Simulation summary

Calculations on the reaction Si-H* + Al(iBu)3 → Si-Al(iBu)2* + isobutane (ligand exchange on a hydrogen-ended surface) on Si(100)-(2×1), with one H on each dimer atom (1.18 nm² cell) with transition-state theory on r²SCAN+rVV10 (remark: not checked against measurements; crowded by its periodic images) yield a log10 of the rate constant of crossing the barrier in s⁻¹ (from the adsorbed state, 100 °C) of 0.6, a log10 of the rate constant of crossing the barrier in s⁻¹ (from the adsorbed state, 200 °C) of 3.2, a log10 of the rate constant of crossing the barrier in s⁻¹ (from the adsorbed state, 300 °C) of 4.9 and a log10 of the rate constant of crossing the barrier in s⁻¹ (from the adsorbed state, 400 °C) of 6.0.

With LAK on r²SCAN geometries, we obtain for an O atom (bonded to 1 In, 1 Ga and 2 Zn; 3.17 Å from the defect) at an O vacancy with one H 4.2 Å away (charge -1; as H on metal; the missing O was bonded to 2 In and 1 Zn; the metals nearest to the vacant site are In at 1.6 Å, In at 1.8 Å, Zn at 2.2 Å, Zn at 2.6 Å and In at 3.4 Å) in underdense amorphous InGaZnO4 of density 5.24 g/cm³ (remark: such values missed their lab check; a learned potential made the glass; metals trap two of the electrons, and in HSE06 such forms are almost never as stable as charge +1) a quadrupole coupling C_Q of ¹⁷O of 2.96 MHz.

With binary-encounter-Bethe (BEB) theory on G0W0 levels//ωB97X-D3(BJ), we obtain for gaseous Si(GeH3)(OMe)3 (name: (germyl)trimethoxysilane) (remark: not checked against measurements) a total electron-impact ionization cross section at 70 eV of 21.6 Å², a total electron-impact ionization cross section at 100 eV of 21.1 Å², a total electron-impact ionization cross section at 200 eV of 16.9 Å², a total electron-impact ionization cross section at 500 eV of 9.99 Å² and a total electron-impact ionization cross section at 1000 eV of 6.07 Å².

With RPBE//rev-vdW-DF2, we obtain for the reaction Ru(Me-amd)2(CO)2* + O* → Ru(Me-amd)2(CO)* + CO2* on Ru(0001) precovered with 7.5 O per nm² (1.59 nm² cell, Me-amd: N,N'-dimethylacetamidinate) (remark: the barrier may be far too high, as the path may not begin at the reactant's lowest pose; the barrier may be too low, as DFT didn't follow the whole path; DFT didn't follow the whole path) an activation barrier from the separately adsorbed reactants of 1.77 eV.

With ωB97X-D3(BJ), we obtain for the homogeneous gas-phase protolytic reaction between BCl3 and CH3SH producing BCl2SCH3 and HCl a B-S distance (new bond in the first product) of 1.77 Å, a B-S Mayer bond order (new bond in the first product) of 1.42, a Hirshfeld charge on the B in the first product of 0.10 e, a H-Cl distance (new bond in the second product) of 1.28 Å and a H-Cl Mayer bond order (new bond in the second product) of 0.99.

Calculations on an O atom (bonded to C, and to Hf of the surface; one of 3 alike) of intact adsorbed dicobalt hexacarbonyl tert-butylacetylene on hydroxylated monoclinic HfO2(-111) surface (2.3 terminal OH/nm², 2.3 bridging OH/nm²) (coverage 0.76 per nm²) with HSE06 ΔSCF on r²SCAN+rVV10 geometries (remark: not checked against measurements; less sure, as electrons probably drifted into a level that the hole pulls down) yield a core-level O 1s binding-energy shift (relative to O bonded to C in gaseous CCTBA) of -0.16 eV.

With transition-state theory on HSE06-D3(BJ)//r²SCAN+rVV10, we obtain for the reaction Si-O-H* + SiCl4 → Si-O-SiCl3* + HCl (next cycle's ligand exchange; following O-H* + SiCl4 → O-SiCl3* + HCl and then O-SiCl3* + H2O → O-SiCl2(OH)* + HCl and then O-SiCl2(OH)* + H2O → O-SiCl(OH)2* + HCl and then O-SiCl(OH)2* + H2O → O-Si(OH)3* + HCl; the grafted Si is bonded to one O of the surface) on α-cristobalite SiO2(101) slab with 4.9 single Si–OH groups per square nanometer of surface (1.63 nm² cell) (remark: r2SCAN+rVV10 missed its lab check on barriers; a higher saddle may lie on the way) a log10 of the rate constant of crossing the barrier in s⁻¹ (from the adsorbed state, 300 °C) of 4.6 and a log10 of the rate constant of crossing the barrier in s⁻¹ (from the adsorbed state, 400 °C) of 5.6.

With PBEsol on HSE06 geometries, we obtain for Mg on Ga's site next to Sn on Ga's site in beta-Ga2O3 in C2/m (charge +1, spin 1/2, on the Ga site with 6 O at a mean 2.00 Å and the Ga site with 6 O at a mean 2.00 Å, about C1 symmetry, nucleus: O with 3 Ga at 1.84 to 1.96 Å, 3.03 Å from the atom with the most spin) an isotropic ¹⁷O hyperfine coupling a of -4.52 MHz, an axial ¹⁷O hyperfine coupling b (A∥ = a + 2b) of -8.66 MHz, a quadrupole coupling eQVzz/h of ¹⁷O of 4.05 MHz and a net spin on the atom (in its Voronoi cell) of 0.055 electrons.